We ran HSE on the fluorine-on-oxygen substitutional defect in InGaZnO<sub>4</sub> (amorphous, low density, 5.53 g/cm³) (at an O site originally bonded to Ga at 1.86 Å, Zn at 1.96 Å, In at 2.11 Å) (remark: a learned potential made the glass; not checked against measurements; one site in one model) and found that its energy change on filling the oxygen vacancy from ½F<sub>2</sub> (charge 0 before and +1 after, Fermi level at the conduction band edge, negative if favourable) is -4.45 eV and its energy change on filling the oxygen vacancy from ½F<sub>2</sub> (charge +2 before and +1 after, Fermi level at the conduction band edge, negative if favourable) is -4.60 eV.